{"compound": "C4H16ClI5N8S4", "space_group": "P21/c, monoclinic", "method": "r2SCAN+rVV10", "H–N nearest-neighbor distance [angstrom]": 1.02, "C–N nearest-neighbor distance [angstrom]": 1.31, "C–S nearest-neighbor distance [angstrom]": 1.78, "H–Cl nearest-neighbor distance [angstrom]": 2.16, "H–I nearest-neighbor distance [angstrom]": 2.62, "shortest I–I bond length [angstrom]": 2.94}